Computed values

Compound; Symmetry; Theory; Result
NaCrAs2O7; #5; r²SCAN+U; energy offset ΔE to the next same-spin valence band 0.01 eV
Mg6CoIn2; P-62m; r2SCAN meta-GGA; "abs(CQ) for In 206 MHz; position of the highest-frequency peak in the indium NQR spectrum 34.3 MHz"
Cs2InP; Amm2; r²SCAN+rVV10; phosphorus 3p band centre (filled states only, valence band top at zero) -1.62 eV
K3LuSb2O6; #164; r2SCAN meta-GGA; "dNN(Sb–O) 1.93 Å; dNN(Lu–O) 2.21 Å; dNN(K–O) 2.84 Å"